1. orthorhombic KPdBr3 (space group Pnma): r2SCAN+rVV10 mass per unit volume 4.73 g/cc, decomposition energy ΔE_d (compound minus competing phases) 11 meV atom⁻¹, energy of cohesion 3.00 eV atom⁻¹, D(E_F) 0.26 per eV per atom
2. hexagonal CrMoCl6 (space group P-62m): r2SCAN+U mass per unit volume 2.80 g/cc, decomposition energy ΔE_d (compound minus competing phases) 39 meV atom⁻¹
3. orthorhombic Cr3F8 (space group Immm): r²SCAN mass per unit volume 3.64 g/cc, decomposition energy ΔE_d (compound minus competing phases) 57 meV atom⁻¹, energy of cohesion 4.54 eV atom⁻¹
4. monoclinic Li3Ni2RuO6 (space group C2/m): r2SCAN+U mass per unit volume 5.14 g/cc, decomposition energy ΔE_d (compound minus competing phases) -1 meV atom⁻¹
5. tetragonal Na4MnOF4 (space group P4/nmm): r2SCAN+U mass per unit volume 3.37 g/cc, decomposition energy ΔE_d (compound minus competing phases) 24 meV atom⁻¹
6. cubic Si3As4S12 (space group P23): r²SCAN mass per unit volume 1.87 g/cc, decomposition energy ΔE_d (compound minus competing phases) 537 meV atom⁻¹, energy of cohesion 3.12 eV atom⁻¹
7. orthorhombic TiIrSi (space group Pnma): PBE mass per unit volume 10.11 g/cc, decomposition energy ΔE_d (compound minus competing phases) -230 meV atom⁻¹, energy of cohesion 6.72 eV atom⁻¹, D(E_F) 0.82 per eV per atom
8. cubic LiCaIr (space group F-43m): r²SCAN mass per unit volume 6.13 g/cc, decomposition energy ΔE_d (compound minus competing phases) 453 meV atom⁻¹, energy of cohesion 3.49 eV atom⁻¹